When the gas-phase ion-pair formation e⁻ + ScCl3(AsH3) → ScCl3⁻ + AsH3⁺ + e⁻ is calculated with B2GP-PLYP-D3(BJ)//ωB97X-D3(BJ) (remark: not checked against measurements), the 0 K thermochemical limit for the reaction is 8.80 eV.

We ran PBEsol + SOC + Landauer transport on the bcc Mo(110) / C11b WSi2(110) junction (listed from the bottom up, matched at 10:4 surface cells, strained by up to 0.7%, each crystal's close-packed rows turned from the last one's by 5°) (remark: the same calculation in r2SCAN missed its lab check on sharp joins of pure metals; an idealized interface; sensitive to the cell, as the crystal has few channels; a lower structure may exist) and found that its AR is 8.59 fΩ m², its average electron reflection coefficient, incident from the bottom Mo is 93.4 %, its R̄ for electrons incident from the upper WSi2 is 41.1 % and its ballistic Landauer conductance per unit area is 0.07826 ×10¹⁵ S/m².

When pyrite-type nickel diarsenide (r2SCAN lattice parameters and atomic positions) is calculated with PBEsol + Boltzmann transport with a constant mean free path (remark: the same calculation in r2SCAN missed its lab check), the ordinary RH at 295 K (low-field limit, negative if electron-like) is 8.71 ×10⁻¹⁰ m³/C.

We ran r²SCAN+rVV10//rev-vdW-DF2 on the reaction CHCHCHCH(CH)O* + O* → CHCHCHCH(C)O* + OH* on Mo(111) (remark: not checked against measurements) and found that its energy change of the surface reaction, each species adsorbed on its own is -0.08 eV.

When Al(N(CH3)2)2Cp adsorbed on Al-terminated Al3Ta(110) is calculated with r²SCAN+rVV10//rev-vdW-DF2 (remark: the same calculation in rev-vdW-DF2 missed its lab check), the E_form vs. Al(N(CH3)2)2Cp(g) is -3.23 eV and the formation energy taking Al(s), CH4(g), NH3(g) and H2(g) as the reference states is 7.22 eV.

When an O atom (of a hydroxyl; neighbours In at 2.14 Å (which has 6 O), In at 2.17 Å (5 O); H at 0.967 Å; 0.97 Å from the defect) at interstitial H (charge +1; as a hydroxyl; nearest metals In at 2.6 Å, In at 2.7 Å, Ga at 3.0 Å, Ga at 3.1 Å and Zn at 3.1 Å) in a-InGaZnO4 (low density, 5.24 g/cc) is calculated with HSE06 on r²SCAN geometries (remark: such values missed their lab check; a learned potential made the glass), the electric quadrupole coupling constant C_Q of the O-17 nucleus is -7.13 MHz and the asymmetry ηQ of the quadrupole coupling tensor is 0.20.

When polar orthorhombic ZrO2 (space group 29) with a cation-site Ti fraction of 12.5% (one Zr28Ti4O64 quasi-random supercell as a single-domain (111) film, equibiaxial strain of -2%, Voigt axes set with 1 on the long axis and 3 on the polarization vector counted from the fluorite structure) is calculated with PBEsol (remark: not checked against measurements), the elastic stiffness constant C11 is 387 GPa, the elastic stiffness constant C22 is 377 GPa, the elastic stiffness constant C33 is 353 GPa, the elastic stiffness constant C23 is 124 GPa, the elastic stiffness constant C13 is 117 GPa and the elastic stiffness constant C12 is 160 GPa.

We ran LAK on r²SCAN geometries on an O atom (bonded to 1 In and 2 Zn; 2.77 Å from the defect) at interstitial H (charge -1; as H on metal; nearest metals Zn at 1.7 Å, In at 2.0 Å, Zn at 3.0 Å, In at 3.0 Å and Zn at 3.5 Å) in amorphous InGaZnO_x (In/Ga/Zn molar ratio 2/1/3) (remark: such values missed their lab check; a learned potential made the glass; usually not the lowest form at this charge) and found that its electric quadrupole coupling constant C_Q of the O-17 nucleus is 5.04 MHz.

When the reaction Sc(CH3NCH2)(N(CH3)2)* → Sc(N(CH3)2)* + CH3NCH2* on Al/Sc-terminated Al3Sc(111) is calculated with RPBE//rev-vdW-DF2, the activation barrier relative to the adsorbed reactant is 1.03 eV.

We ran r²SCAN + defect scattering theory on Al-site Cl in Al3Y (space group No. 194) (remark: not checked against measurements) and found that its Tr(Δρ0)/(3c) (c → 0) is 54.0 μΩ cm per at.%, its dρ_0,a/dc (c → 0) is 66.6 μΩ cm per at.% and its c-axis residual resistivity per atomic percent in the dilute limit is 28.9 μΩ cm per at.%.

We ran ωB97M-V//ωB97X-D3(BJ) on the gas-phase dissociation c-C4F7⁻ → c-C4F6 + F⁻ (parent molecule: heptafluorocyclobutyl radical) (remark: not checked against measurements) and found that its reaction energy for dissociation at 0 K is 2.06 eV.

When the reaction Ru(dmbd)(CO)3 → Ru(dmbd)(CO)2* + CO* (Ru(dmbd)(CO)3 = tricarbonyl(2,3-dimethylbutadiene)ruthenium) on clean tungsten (110) surface (A = 1.13 nm² per cell) is calculated with rev-vdW-DF2//r²SCAN+rVV10 (remark: r2SCAN+rVV10 missed its lab check on barriers), the energy barrier with respect to the adsorbed state is 0.41 eV and the energy of the transition state with respect to the separated reactants is -4.62 eV.

When a Si interstitial defect in ordered InAs0.25P0.75 (space group No. 215) (ordered phase of the alloy) is calculated with r²SCAN+rVV10 (remark: this charge state isn't settled), the shortest Si–P separation, defect charge 0 is 2.26 angstrom.

When an O interstitial defect in Ru2Al3 (space group No. 139) (ground-state site, O source: H2O, by-product: H2) is calculated with RPBE on rescaled r²SCAN geometries (remark: not checked against measurements), the E_sol (no ZPE) is 1.60 eV and the solution energy including r2SCAN zero-point energy is 1.40 eV.

When an isolated Se⁰–La⁰ atom pair (lowest-energy state found, separate α and β spatial orbitals) is calculated with scalar-relativistic LDA (remark: unlike r2SCAN's), the net number of unpaired spins at a separation of 1.1 Å is 1.

When an isolated pair of neutral Al and Sc atoms (lowest electronic state found) is calculated with scalar-relativistic r²SCAN, the highest occupied molecular orbital (HOMO) energy at r = 1 Å is -2.84 eV, the highest occupied molecular orbital (HOMO) energy at r = 1.1 Å is -2.71 eV, the highest occupied molecular orbital (HOMO) energy at r = 1.2 Å is -3.21 eV, the highest occupied molecular orbital (HOMO) energy at r = 1.3 Å is -3.32 eV, the highest occupied molecular orbital (HOMO) energy at r = 1.4 Å is -3.36 eV and the highest occupied molecular orbital (HOMO) energy at r = 1.5 Å is -3.32 eV.